Calculated properties

Formula & Case & Theory & Remark & Electric quadrupole coupling constant C_Q of the O-17 nucleus [MHz] \\
\hline
amorphous phase of InGaZnO4 (3 K/ps quench) & O atom (bonded to 2 In and 1 Ga; 1.84 Å from the defect) at an O vacancy holding two H (charge +2; as one H on metal and a hydroxyl; the missing O was bonded to 3 Ga; nearest metals Ga at 1.6 Å, Ga at 2.1 Å, Ga at 2.7 Å, Ga at 2.9 Å and In at 3.4 Å) & HSE06 on r2SCAN geometries & such values missed their lab check; a learned potential made the glass; includes a lasting rearrangement of the glass & -5.45 \\